{"formula": "CaZn3Ga", "sg": "I4mm", "case": "(100) surface, 8.3 Å film", "xc": "HISS", "remark": "doubtful: it includes the strain energy of another functional's geometry", "surface energy [J/m2]": 0.94}
{"formula": "monoclinic TaMo3Se4S2Te2", "sg": "Cm, no. 8", "xc": "HSE06+D3(BJ)", "theoretical band gap [eV]": 0.00}
{"formula": "chalcopyrite cadmium silicon diphosphide", "case": "Sb replacing Cd, 1 out of 8", "xc": "r2SCAN", "remark": "doubtful", "substitution energy [eV]": 2.83}
{"formula": "monoclinic TaWS3Se", "sg": "Pm, no. 6", "xc": "rev-vdW-DF2", "density of states within about 0.2 eV of the Fermi level [states/eV per atom]": 0.387}
{"formula": "tetragonal LaZr8", "sg": "I4/mmm, no. 139", "case": "(001)-oriented surface, 6.8 Å thick film", "xc": "PBEsol", "surface energy [J/m2]": 1.44}
{"formula": "A15 Mo3Al", "xc": "HSE06", "density of states within about 0.4 eV of the Fermi level [states/eV per atom]": 0.367}
{"formula": "trigonal Ti2W4CN5", "sg": "P3m1, no. 156", "case": "neutral vacant Ti site (next to 6 N), calculated in a cell of 48 atoms", "xc": "PBEsol", "density of states within about 0.4 eV of the Fermi level [states/eV per atom]": 0.444}
{"formula": "tetragonal Hf3In4", "sg": "P4/mbm, no. 127", "xc": "HSE06", "density of states within about 0.4 eV of the Fermi level [states/eV per atom]": 0.511}
{"formula": "Ga5Al3Sb8", "sg": "Cm", "case": "Si substituting for Al (site 2 of 3), 1 in 6", "xc": "PBEsol", "theoretical gap between filled and empty levels [eV]": 0.000}
{"formula": "tetragonal ScPd5Te", "sg": "P4/mmm, no. 123", "case": "neutral vacant Sc site, 28-atom simulation cell, with respect to the elemental phases", "xc": "MACE-MPA-0 (machine-learned potential)", "formation energy [eV]": 4.45}
{"formula": "rhombohedral Ag2CuAl2", "sg": "R-3m, no. 166", "xc": "PET-OMat-S (machine-learned potential)", "remark": "without LO-TO splitting", "highest zone-center phonon [cm-1]": 274}
{"formula": "LaYAsSb", "sg": "R3m", "case": "neutral Y-on-La antisite, 28-atom cell, from the pure elements", "xc": "HSE06", "remark": "doubtful: it includes the strain energy of another functional's geometry", "formation energy [eV]": 0.25}
{"formula": "NaIn2GaF6", "sg": "Fm-3m", "case": "neutral Ga-on-Na antisite, 40-atom cell", "xc": "r2SCAN", "theoretical widest gap near the Fermi level [eV]": 2.664, "theoretical gap between filled and empty levels [eV]": 2.664}
{"formula": "hexagonal vanadium(IV) selenide", "sg": "P63/mmc, no. 194", "case": "2D form, 1-layer", "xc": "r2SCAN", "remark": "doubtful: it includes the strain energy of another functional's geometry", "formation energy [eV/atom]": -0.82}
{"formula": "monoclinic In3Ga2Sb5", "sg": "Cm, no. 8", "case": "neutral vacant Sb site (next to 1 Ga and 3 In), 30-atom simulation cell, with respect to the elemental phases", "xc": "SOGGA", "remark": "doubtful: it includes the strain energy of another functional's geometry", "formation energy [eV]": 2.39}
{"formula": "hexagonal CaPd12", "sg": "P6/mmm, no. 191", "case": "Cd replacing Pd (15-fold site), 8.33% Cd-doped", "xc": "PBEsol", "remark": "doubtful", "density of states within about 0.4 eV of the Fermi level [states/eV per atom]": 1.276}
{"formula": "Sr4PSe2", "sg": "Cmcm", "case": "Te substituting for P, 1 in 6", "xc": "PET-OMAD-S (machine-learned potential)", "substitution energy [eV]": -0.61}
{"formula": "RbCuC2", "sg": "P42/mmc", "case": "K substituting for Rb, 1 in 8", "xc": "HSE06", "remark": "doubtful: it includes the strain energy of another functional's geometry", "substitution energy [eV]": 0.03}
{"formula": "tetragonal ScAg2Zn", "sg": "P4mm, no. 99", "case": "(110)-oriented surface, 4.7 Å thick film", "xc": "r2SCAN", "density of states within about 0.2 eV of the Fermi level [states/eV per atom]": 0.807}
{"formula": "rhombohedral AgCu3Al3", "sg": "R3m, no. 160", "xc": "EAM (force field)", "remark": "without LO-TO splitting", "highest zone-center phonon [cm-1]": 289}
{"formula": "rhombohedral TaNiSi", "sg": "R-3m, no. 166", "case": "(10-11)-oriented surface, 9.9 Å thick film", "xc": "HSEsol", "work function [eV]": 4.84}
{"formula": "alpha-sodium monouranate", "case": "(100)-oriented surface, 5.7 Å thick film", "xc": "PBEsol", "ionization potential [eV]": 5.41}
{"formula": "triclinic Cu3AgBi2O8", "sg": "P-1, no. 2", "xc": "PBEsol+DMFT", "largest lasting moment of a d shell in the paramagnet [μB]": 0.439, "largest instantaneous moment of a d shell [μB]": 0.865, "mass enhancement of the quasiparticles": 2.374}
{"formula": "tetragonal MgLa2Ni4Ge3", "sg": "P-4m2, no. 115", "case": "neutral vacant Ge site (4-fold site), calculated in a cell of 30 atoms", "xc": "PBEsol", "density of states within about 0.4 eV of the Fermi level [states/eV per atom]": 0.759}
{"formula": "FrLuS2", "sg": "P63/mmc", "case": "Gd substituting for Lu, 1 in 8", "xc": "PBEsol+SOC", "net spin moment of the cell [μB]": 6.973, "largest spin moment on one atom [μB]": 6.725, "largest orbital moment on one atom, in size [μB]": 0.035}
{"formula": "MoIr", "case": "(110) film, about 10 Å thick ({100} on the underlying cubic axes)", "xc": "PBEsol+SOC", "density of states within about 0.2 eV of the Fermi level [states/eV per atom]": 0.941}
{"formula": "orthorhombic CaCu2O4", "sg": "Pmna, no. 53", "case": "S replacing O (site 1 of 2), 1 out of 16", "xc": "HSE06", "theoretical widest gap near the Fermi level [eV]": 2.369, "theoretical gap between filled and empty levels [eV]": 2.369}
{"formula": "monoclinic KNa2PO3S", "sg": "Cm, no. 8", "case": "Se replacing S, 1 out of 4", "xc": "PBEsol", "substitution energy [eV]": 0.46}
{"formula": "D019 Ti3Sn", "case": "Na replacing Sn, 1 out of 6", "xc": "HSE06", "density of states within about 0.4 eV of the Fermi level [states/eV per atom]": 0.669}
{"formula": "Hf6GaSb2", "sg": "P-62m", "case": "(10-10) surface, 13.0 Å film", "xc": "r²SCAN+D3(BJ)-ATM", "theoretical band gap [eV]": 0.00}
{"formula": "hexagonal Sc3Ti3FeSb2", "sg": "P-62m, no. 189", "xc": "TPSS", "volume [Å³/atom]": 19.7}
{"formula": "hexagonal RbLiCrO4", "sg": "P63, no. 173", "case": "S replacing O (5-fold site), 1 out of 24", "xc": "PBEsol", "substitution energy [eV]": 2.58}